Calculated properties

Crystal & Symmetry & System & expt. & Method & Result \\
\hline
tetragonal perovskite PbBaO$_{3}$ & - & +2% biaxial strain in the (100) plane & unstrained PbBaO3 (perovskite, Pm-3m): density = 8.3 g/cm³ & DFT (r2SCAN) & lattice constant c 8.882 Å; density 8.088 g/cm³; mean distance to the nearest neighbour 2.294 Å; shortest distance from Ba to its first shell of neighbours 2.796 Å; longest distance from Ba to its first shell of neighbours 3.069 Å; strain normal to the (100) plane -1.699 % \\
Ba3Ti2O7 & Fmm2 & at 5 GPa & - & DFT-PBEsol & longest distance from Ba to its first shell of neighbours 2.794 Å; change in volume -3.850 % \\
Al$_{4}$PAsSb$_{2}$ & #156 & - & - & hybrid DFT (HSE06) & calculated band gap 0.99 eV \\
SnZnTi$_{2}$ & #123 & on the lattice of Ti2ZnAl & - & DFT (r2SCAN) & mean distance to the nearest neighbour 2.717 Å; mean distance from the Sn site to its 12 nearest neighbours 2.886 Å \\
rhombohedral Bi & #166 & -0.8% biaxial strain in the (11-20) plane & - & HSE12 & density of states within about 0.2 eV of the Fermi level 0.037 states/eV per atom \\
ZnCdMg$_{2}$Se$_{2}$S$_{2}$ & #8 & - & - & DFT-PBEsol & shear modulus (Hill average) 18.24 GPa; Young's modulus (Hill average) 49.40 GPa; highest zone-centre vibration of the computed cell 341.9 cm⁻¹; energy of mixing from Mg2CdZnSe4 and Mg2CdZnS4 in the Cm structure 3.055 meV/atom; Poisson's ratio (Hill average) 0.354; longitudinal speed of sound in a polycrystal 4.552 km/s \\
Ag$_{3}$LiCs$_{2}$Cl$_{4}$I$_{2}$ & #1 & - & - & DFT (r2SCAN) & formation energy -1.33 eV/atom \\
HfVSe2Te2 & P-3m1 & - & - & r2SCAN+D3(BJ)+SOC & density of states within about 0.2 eV of the Fermi level 0.568 states/eV per atom; largest spin moment on one atom 1.666 μB; largest orbital moment on one atom, in size 0.052 μB \\